Simulation summary

rearranged form of bare monoclinic HfO2(001), then modified (O replaced by S: 2.8 per nm²), recoil ejection of S from the surface, kick along the outward normal to the S atom, which has 2 S-Hf bonds to the surface and is outermost, 1.06 nm² cell at 0 K, one trajectory after a recoil of 8.662 eV
functional: r²SCAN molecular dynamics
rise of the S (at 7.59 fs): 0.54 Å
rise of the S (at 15.97 fs): 1.07 Å
rise of the S (at 24.22 fs): 1.51 Å
rise of the S (at 36.74 fs): 2.04 Å
rise of the S (at 53.17 fs): 2.57 Å
rise of the S (at 71.17 fs): 3.04 Å